Simulation summary

formula	system	functional	remark	result
the gas-phase protolysis IrF6 + CH3SH → Ir(CH3S)F5 + HF	-	ωB97X-D3(BJ)	-	transition-state entropy at 298 K and 1 bar (relative to the separated reactants, quartet path, step 2 of 2) -119.6 J/(mol K); zero-point contribution to the transition-state enthalpy (relative to the separated reactants, quartet path, step 2 of 2) 0.7 kJ/mol
gas-phase ligand exchange NiCp(NO) + AlH3 → NiH(NO) + AlH2Cp	-	ωB97X-D3(BJ)	spin-contaminated	entropy of the singlet transition state for step 1 of 2 relative to the separated reactants at 298 K and 1 bar -131.0 J/(mol K); zero-point energy contribution to the transition-state enthalpy relative to the separated reactants (singlet pathway, step 1 of 2) 5.4 kJ mol⁻¹
gas-phase ligand exchange Ru(acac)2(CO)2 + Al(CH3)2Cl → Ru(acac)Cl(CO)2 + Al(acac)(CH3)2	acac: acetylacetonate	ωB97X-D3(BJ) (ωB97X-V for some structures)	-	entropy of the singlet transition state for step 1 of 2 relative to the separated reactants at 298 K and 1 bar -197.9 J/(mol K); zero-point energy contribution to the transition-state enthalpy relative to the separated reactants (singlet pathway, step 1 of 2) -0.1 kJ mol⁻¹